Within r²SCAN+rVV10, dicarbonyl(methylcyclopentadienyl)(nitrosyl)molybdenum adsorbed on Ru(0001) (clean surface) (1.01 nm² supercell) is found to have a closest C···Ru contact, C of the molecule to Ru of the surface of 2.05 angstrom, a closest N···Ru contact, N of the molecule to Ru of the surface of 2.01 angstrom, a closest Mo···Ru contact, Mo of the molecule to Ru of the surface of 2.82 angstrom, a maximum relative elongation of the molecule's Mo–N bonds on adsorption of 16 % and a net charge of the adsorbed molecule by Bader charge analysis of -1.49 e.